Simulation summary

Formula, Space group, Case, Method, Remark, Specific surface energy [J m-2], expt.
CoFe, Cmmm, "(010) surface, 8.0 Å film", LDA, doubtful: it includes the strain energy of another functional's geometry, 2.84, -
(0001) hcp Ru surface, -, thickness t = 4.3 Å, PBE, -, 2.55, -
FeB-type HfSi, Pnma, "(100) surface, 3.5 Å film", PBE, -, 2.36, -
(001) θ-Al2O3 surface, -, thickness t = 5.5 Å, LDA, doubtful: it includes the strain energy of another functional's geometry, 1.38, Al2O3 (phase not stated): mean surface energy = 0.905 J/m² (polycrystal)
(001) baddeleyite-type TaNO surface, -, thickness t = 5.1 Å, PET-OMat-S+D3(BJ) (machine-learned potential), -, 1.96, -
(11-20) N2 Si1 Zn1 surface, #156, thickness t = 10.7 Å, PBEsol, doubtful: it includes the strain energy of another functional's geometry, 1.33, -
(11-20) ordered Mg0.5Zn0.5Se surface, #160, thickness t = 16.6 Å, PBEsol, doubtful: it includes the strain energy of another functional's geometry, 0.43, -
(100) Pd1 Si2 Ti1 surface, #31, thickness t = 7.8 Å, PBE, -, 1.11, -
(11-20) wurtzite AlN surface, -, thickness t = 7.8 Å, PET-OMAD-S (machine-learned potential), -, 2.36, -
(101) Cu1 O1 surface, #131, thickness t = 7.6 Å, SevenNet-0 (machine-learned potential), -, 0.60, -
(010) As1 Nb1 P1 Ta1 surface, #44, thickness t = 5.1 Å, r2SCAN, doubtful: it includes the strain energy of another functional's geometry, 2.75, -
(010) Al1 B2 Ga1 N4 surface, #8, thickness t = 4.2 Å, PBE, doubtful: it includes the strain energy of another functional's geometry, 1.25, -